Computed values

## HfMoN₂ [P3̄m1, no. 164]
GGA-PBE results
lowest optical phonon frequency at Γ (imaginary shown as negative): 149.0 cm^-1

## InWAs₃ [R3̄c, no. 167]
TPSS results
remark: doubtful: it includes the strain energy of another functional's geometry
formation energy: 0.23 eV atom⁻¹